double perovskite Ca2InTaO6 by DFT (r2SCAN) (remark: without LO-TO splitting) → highest zone-center phonon frequency 795 cm-1
triclinic lithium diarsenate in P-1, no. 2 by DFT (r2SCAN) (remark: without LO-TO splitting) → highest zone-center phonon frequency 899 cm-1
monoclinic Ga3SiCN3 in Pm, no. 6 by DFT (r2SCAN) (remark: without LO-TO splitting) → highest zone-center phonon frequency 796 cm-1
WO3 in Cmcm by DFT (r2SCAN) (remark: has imaginary modes; without LO-TO splitting) → highest zone-center phonon frequency 1009 cm-1
monoclinic CuMg(SeO3)2 in C2/m, no. 12 by DFT (r2SCAN) (remark: without LO-TO splitting) → highest zone-center phonon frequency 928 cm-1
β-B2O3 in Cmc21 by DFT (r2SCAN) (remark: without LO-TO splitting) → highest zone-center phonon frequency 1257 cm-1
G-phase Hf6Co16Si7 by DFT (r2SCAN) (remark: without LO-TO splitting) → highest zone-center phonon frequency 456 cm-1
orthorhombic ScTi2N3 in Immm, no. 71 by DFT (r2SCAN) (remark: without LO-TO splitting) → highest zone-center phonon frequency 608 cm-1
rhombohedral CaLa2ZrO6 in R-3, no. 148 by DFT (r2SCAN) (remark: without LO-TO splitting) → highest zone-center phonon frequency 673 cm-1
Ca3OsO6 in P21/c by PBEsol+U (remark: without LO-TO splitting) → highest zone-center phonon frequency 752 cm-1
AuInO2 in R-3m by DFT (r2SCAN) (remark: without LO-TO splitting) → highest zone-center phonon frequency 642 cm-1
FeNbTe3 in P21/m by r2SCAN+rVV10 (remark: without LO-TO splitting) → highest zone-center phonon frequency 271 cm-1
rhombohedral Ba3In4O9 in R32, no. 155 by DFT (r2SCAN) (remark: has imaginary modes; without LO-TO splitting) → highest zone-center phonon frequency 675 cm-1
Mg(NO3)2·2H2O in P21/c by r2SCAN+rVV10 (remark: without LO-TO splitting) → highest zone-center phonon frequency 3682 cm-1
Mn2CoSn in Imm2 by DFT (r2SCAN) (remark: without LO-TO splitting) → highest zone-center phonon frequency 254 cm-1
CoCrV4O12 in P1 by r2SCAN+U (remark: without LO-TO splitting) → highest zone-center phonon frequency 962 cm-1